Computed values

Formula, Theory, Remark, E_segr vs the same defect in bulk Al3Sc (<0 = bound) [eV]
diffusion of the pair of substitutional Ta and a vacancy on Al sites along the Σ3 (112)[1-10] symmetric tilt grain boundary in L12 Al3Sc, RPBE, not checked against measurements, -1.35